compound	space group	case	method	remark	result
the aqueous cleavage of the Si-Ge bond of Si(OH)-Ge at a corner of a ten-atom cage cut from silicon and capped with H, as on a (111) face, with Si elsewhere (a cluster model of SiGe) by HF	-	3 further explicit waters, etchant at 1 mol/L, associative path	ωB97M-V/SMD//B3LYP-D4	this method missed its lab check; the change with temperature is unreliable; rough, as its top isn't a saddle; ωB97M-V's barriers for Ge and SiGe are far above those from measured etch rates	Gibbs energy of activation at 80 °C taken as the largest increase from the reactants or any preceding minimum 73.9 kJ/mol; log10 of the reaction rate per bond in 1/s from the Eyring equation at 80 °C with 1 M etchant 1.9
one phosphorus atom adsorbed on a 1T-phase PtSe₂ monolayer	-	-	r2SCAN+rVV10	not checked against measurements; the adatom is metastable, as it's lower once it enters or rearranges the surface	adatom binding energy relative to the free atom (negative = bound) -1.841 eV
aqueous peroxyacetic-acid/HF oxidation of the Ge-Si bond in GeH₃-SiH₃ (a SiGe cluster model)	-	concerted oxidation pathway, 3 extra explicit waters, 1 mol L⁻¹ pre-associated etchant	ωB97M-V/SMD//B3LYP-D4	this method missed its lab check	ΔE_elec of the reactant complex vs. separated reactants -21.5 kJ/mol; electronic energy of the transition state relative to the separated reactants (Ge-O forms, Si-O forms, Ge-Si breaks, O-O breaks and H transfer) 72.5 kJ/mol; ΔE_elec of the product complex vs. separated reactants -466.1 kJ/mol
indium gallium zinc oxide	P2/m, No. 10	nitrogen replacing oxygen adjacent to nitrogen replacing oxygen, Ga and Zn ordered in rows, charge -1, spin 1/2, on the O site with 2 Ga and 2 Zn at a mean 2.03 Å and the O site with 2 Ga and 2 Zn at a mean 2.03 Å, about C1 symmetry, nucleus: Ga with 2 N at 1.87 to 1.94 Å and 2 O at 1.90 to 1.98 Å, 1.94 Å from the atom with the most spin	HSE06 hybrid DFT	the isotropic part lacks core polarization	gallium-69 contact hyperfine constant -97.8 MHz; ⁶⁹Ga anisotropic hyperfine parameter b (A∥ = a + 2b) -1.64 MHz
the aqueous oxidation of the Si-H bond of Si(SiH3)(OH)2-H (a cluster model of silicon) by H2O2 with HCl	-	3 further explicit waters, etchant at 1 mol/L, its parts already together, multistep oxidation	ωB97M-V/C-PCM//B3LYP-D4	this method missed its lab check	reactant-complex free energy at 25 °C, referenced to the free reactants 9.8 kJ/mol; ΔG_TS1 vs. isolated reactants (Si–O bond making plus 2 H transfers, T = 25 °C) 54.2 kJ/mol; Gibbs free energy of the intermediate (adduct) relative to the separated reactants at 25 °C 38.8 kJ/mol; free-energy barrier height of TS2 vs. free reactants (H–O made, Si–H and O–O broken, 2 H transferred), 25 °C 102.7 kJ/mol; free energy of the product complex with respect to the isolated reactants at 25 °C -450.5 kJ/mol
intermediate of the gas-phase ligand exchange Ru(acac)2(CO)2 + Al(CH3)2Cl → Ru(acac)Cl(CO)2 + Al(acac)(CH3)2	-	singlet, with both the old and the new bonds; acac: acetylacetonate	ωB97X-D3(BJ)	-	Ru–O distance (bond broken in the reaction) 2.10 Å; Mayer bond order of the reaction's scissile Ru–O bond 0.26; Al–Cl distance (bond broken in the reaction) 2.33 Å; Mayer bond order of the reaction's scissile Al–Cl bond 0.58; Ru-Cl internuclear distance for the bond formed in going from reactants to products 2.39 Å; MBO(Ru–Cl) for the bond formed during the reaction 0.73
amorphous In-Zn oxide (In:Zn = 1:3)	-	O atom (bonded to 5 Zn; 2.96 Å from the defect) at interstitial H (charge -1; as H on metal; nearest metals Zn at 1.5 Å, Zn at 1.8 Å, Zn at 2.1 Å, Zn at 2.7 Å and Zn at 3.1 Å)	r2SCAN meta-GGA	such values missed their lab check; a learned potential made the glass; usually not the lowest form at this charge	¹⁷O C_Q 1.84 MHz; EFG asymmetry parameter η 0.64
InSb:Bi (F-43m, N_Bi = 9.0×10²⁰ cm⁻³, 6.25% of Sb sites)	-	periodically repeated neutral impurity, at the pure host's r2SCAN+rVV10 lattice constants, SOC not included	HSE06 on r2SCAN geometries	not checked against measurements	ΔEV on doping (host-core aligned) 0.033 eV; Bloch character retained by the valence band edge 99 %; Bi-projected weight of the valence-band edge 5.1 %; CBM energy of the doped crystal relative to the pristine CBM, after alignment at the host cores -0.051 eV; fraction of spectral weight preserved at the conduction band edge 99 %; bismuth character of the conduction band edge 2.9 %